Sc3AuO(101) (space group I4/mcm, no. 140) by r²SCAN+rVV10 → γ_surf 1.91 J/m2
NaCuTe(113) (space group P4/nmm, no. 129) by r²SCAN+rVV10 → γ_surf 0.39 J/m2
PaSc(20-21) (space group P-6m2, no. 187) by r²SCAN+rVV10 → γ_surf 1.75 J/m2
Sc11Os4(311) (space group Fm-3m, no. 225) by r2SCAN meta-GGA → γ_surf 1.62 J/m2
ScHf2Sn(110) (space group Cmcm, no. 63) by r2SCAN meta-GGA → γ_surf 1.49 J/m2
Mg2GeSiN4(032) (space group Pc, no. 7) by r2SCAN meta-GGA (remark: may be polar) → γ_surf 2.19 J/m2
schafarzikite-type zinc antimonite(100) by r2SCAN meta-GGA → γ_surf 0.37 J/m2
BaZn2O3(011) (space group Immm, no. 71) by r²SCAN+rVV10 → γ_surf 1.02 J/m2
K3NaRu2O8(112) (space group C2/c, no. 15) by r2SCAN meta-GGA → γ_surf 0.35 J/m2
Na2HgPb (space group Cmcm), (001) surface by r²SCAN+rVV10 → γ_surf 0.46 J/m2
aluminum monoselenide(0001) (space group R3m, no. 160) by r²SCAN+D4 → γ_surf 0.10 J/m2
SrGe6N8(301) (space group Imm2, no. 44) by r2SCAN meta-GGA (remark: may be polar) → γ_surf 1.60 J/m2